Calculated properties

a free-standing (010) film of 4 cation layers cut from polar orthorhombic (Pca21) ZrO2, polar axis c, with 2 H2O taken up on each face per 27 Å² cell / LDA on r²SCAN+rVV10 geometries (remark: not checked against measurements; it may have no barrier to the lower form; only metastable) / E<sub>form</sub> from bulk monoclinic P21/c and free molecular H<sub>2</sub>O at 0 K: -150.8 meV per cation
unsupported (111) nanosheet comprising 5 cationic layers of m-Hf<sub>0.5</sub>Zr<sub>0.5</sub>O<sub>2</sub> (P21/c), alternating Hf and Zr planes, 3 H<sub>2</sub>O adsorbed per 49 Å² cell on each surface / one-shot HSE06 on r²SCAN+rVV10 orbitals and geometries (remark: not checked against measurements) / E<sub>form</sub> from bulk monoclinic P21/c and free molecular H<sub>2</sub>O at 0 K: 28.5 meV per cation
unsupported (110) nanosheet comprising 8 cationic layers of m-HfO<sub>2</sub> (P21/c), 3 H<sub>2</sub>O adsorbed on each surface per 38 Å² cell / r²SCAN on r²SCAN+rVV10 geometries (remark: not checked against measurements) / E<sub>form</sub> from bulk monoclinic P21/c and free molecular H<sub>2</sub>O at 0 K: -96.1 meV per cation